Computed values

crystal	space group	system	method	remark	result
SnBaGe3O9	P-6c2, hexagonal	-	r²SCAN	-	net spin moment 0.00 μB/atom
Ti2LaNaO6	R32, rhombohedral	-	HSE06	-	calculated bandgap 3.62 eV
Al2SnTe4	I422	(310) surface	r²SCAN+rVV10	perhaps lowered by a distortion	E_surf 0.27 J/m^2
Ru15Ti16Sb	Fm-3m, cubic	(100) facet	r²SCAN	-	E_surf 2.60 J/m^2
CdOHCl	P-3m1, trigonal	-	r²SCAN+rVV10	-	crystal density 4.54 g/cc; E_compound − E_competing phases 70 meV per atom; cohesive energy 3.22 eV per atom
GaMn	Pnma, orthorhombic	(210) facet	r²SCAN	-	E_surf 1.06 J/m^2
Mo22W3S47	P31m, trigonal	-	HSE06	-	calculated bandgap 1.15 eV
AgY4Ge2Si3	R-3m, rhombohedral	-	r²SCAN	-	atomic volume 22.1 A^3/atom
CdGeN2	I-42d, tetragonal	-	r²SCAN	-	atomic volume 13.1 A^3/atom
Ir6CoMg4P6	Im-3m, cubic	(111) facet	RPBE	-	ΔE_O (RPBE) 0.15 eV; *CO adsorption energy ΔE from RPBE -1.52 eV; difference in adsorption energy (O minus CO) calculated with the RPBE functional 1.67 eV
Ti4N5	P-1	-	r²SCAN	-	bulk elastic modulus 234 GPa
MgNa2SiTe4	I-4, tetragonal	-	r²SCAN+rVV10	-	heat of formation -0.71 eV per atom
ordered Hg0.5Zn0.5Br2	I-4, tetragonal	-	r²SCAN+rVV10	-	net spin moment 0.00 μB/atom
Al6Na8H2Si6O27	P1, triclinic	-	r²SCAN	-	atomic volume 13.6 A^3/atom
Ni3Ce3Sb4	I-43d, cubic	-	r²SCAN+rVV10	-	bulk elastic modulus 101 GPa
CaSrSiO4	P2_1/c, monoclinic	(103) facet	r²SCAN+rVV10	-	E_surf 1.14 J/m^2
NbThC2	R-3m, rhombohedral	-	r²SCAN	-	bulk elastic modulus 206 GPa
AlRh2Ni2NaRbSi3	P4mm, tetragonal	-	r²SCAN+rVV10	-	bulk elastic modulus 40 GPa
Zn3SrO4	Cmc2_1, orthorhombic	-	r²SCAN+rVV10	-	atomic volume 13.1 A^3/atom
Cu5TeS3	Pnma	-	r²SCAN	-	net spin moment 0.00 μB/atom
Pb7La	P4/mmm, tetragonal	-	r²SCAN	-	atomic volume 30.9 A^3/atom
Mg8Ni3CdSb3Te6	P3m1	(0001) surface	RPBE	-	ΔE_H (RPBE) -0.29 eV
full-Heusler AlNbFe2	-	-	TASK	-	calculated TASK lowest direct band gap minus fundamental band gap 0.00 eV
Ga2IrNi	Fm-3m, cubic	-	r²SCAN	-	atomic volume 13.1 A^3/atom